{"formula": "bare TiN(100)", "case": "Mo(CO)6 adsorbed on a full inhibitor layer of butanethiol (bound by BuSH → C4H9S* + ½ H2; 5.6 per nm²), less one molecule per cell,, 1.78 nm² cell", "xc": "r2SCAN+rVV10", "remark": "the reference layer relaxed to a lower form", "shortest distance from the molecule's O to an inhibitor's H [Å]": 2.43, "height of the precursor's Mo above the undisturbed layer's top heavy atom [Å]": 2.5, "net Bader charge of the adsorbed molecule [e]": -0.02}
{"formula": "clean Mo(110)", "case": "Mo(CO)6 adsorbed on a full inhibitor layer of butyltrihydroxysilane (bound by Si(nBu)(OH)3 → SiC4H11O3* + ½ H2; 5.2 per nm²), 1.54 nm² cell", "xc": "r2SCAN+rVV10", "remark": "the reference layer relaxed to a lower form", "shortest distance from the molecule's O to an inhibitor's H [Å]": 2.47, "height of the precursor's Mo above the undisturbed layer's top heavy atom [Å]": 2.9, "net Bader charge of the adsorbed molecule [e]": -0.06}